Calculated properties

Q: What does r²SCAN give for Sc$_6$Rh$_5$Al$_7$ (P6$_3$/mcm)?
A: The hyperbolic window width is 0.00 eV and the ⟨ε$_2$^inter⟩ (800–2500 nm) is 45.

Task: estimate the r²SCAN result for TaNb2Pt3 (Pmma).
Answer: hyperbolic window width 0.00 eV and ⟨ε$_2$^inter⟩ (800–2500 nm) 50

Q: What does r²SCAN give for CaScRh$_2$ (P4/mmm)?
A: The hyperbolic window width is 0.00 eV and the ⟨ε$_2$^inter⟩ (800–2500 nm) is 28.

Q: What does r²SCAN give for La$_7$Co$_2$Ag$_2$ (Imm2)?
A: The hyperbolic window width is 0.00 eV and the ⟨ε$_2$^inter⟩ (800–2500 nm) is 52.